SnSi2 [I-4m2], (100) surface, 8.3 Å film, hydrogen-capped; SCAN (remark: doubtful: it includes the strain energy of another functional's geometry); γ (relative to bulk and molecular H2): 0.190 J/m^2
copper (Cu), (111) film, thickness of about 8 Å, with substitution of the outermost Cu by Co; PBEsol; electronic DOS in a window of about ±0.2 eV centered on the Fermi energy: 1.085 states/eV per atom; spin polarization P close to the Fermi level: -67.70 %; largest single-site spin moment (m_max): 1.690 Bohr magnetons
C40 NbSi2 [P6422], (0001) surface, 4.4 Å film; PBE (remark: doubtful: it includes the strain energy of another functional's geometry); E_surf: 2.10 J/m^2
β-lithium orthophosphate; PBE+U; harmonic average of the effective mass of holes over crystal directions: 3.211 m₀
HfZrN [Cmmm]; r2SCAN; cell length a: 7.530 angstrom; unit-cell edge length b: 7.666 angstrom; c-axis length: 3.275 angstrom
Fe3PtNi8 [Pmmm]; MACE-MPA-0 (machine-learned potential); compression modulus: 215 GPa
SiGe2N4 [P21/m], neutral N vacancy (site 4 of 4), 28-atom cell; PBE (remark: doubtful: the moment doesn't fit the electron count, so bands are partly filled on this k-mesh); M_tot per cell: 0.729 Bohr magnetons; largest single-site spin moment (m_max): 0.101 Bohr magnetons
SrCaTi2O6 [I-42m], neutral Ti-on-Sr antisite, 40-atom cell, from the pure elements; PET-OMat-S (machine-learned potential); energy of formation: 3.43 eV
Al3NPAs [P3m1], (11-20)-oriented surface, thickness t = 3.7 Å; HSEsol; ionisation energy: 6.06 eV
ThGaSi [I-4m2]; PBEsol; electronic DOS in a window of about ±0.2 eV centered on the Fermi energy: 0.693 states/eV per atom; Voigt–Reuss–Hill shear modulus: 51.32 GPa; isotropic Young's modulus in the Voigt–Reuss–Hill (VRH) scheme: 133.2 GPa; elastic tensor component C11: 153.5 GPa; elastic tensor component C12: 85.19 GPa; elastic tensor component C13: 87.49 GPa
trigonal barium silicide [P-3m1], Vac_Si^0 defect, 54-atom supercell, Si-rich conditions; PET-OMat-S (machine-learned potential); energy of formation: 0.69 eV
chalcopyrite silver indium disulfide, (110)-oriented surface, thickness t = 8.4 Å; HSE06@PBE; theoretical Eg: 2.13 eV [lab value: bulk AgInS2 (chalcopyrite, I-42d): band gap 1.88 eV (300 K, direct)]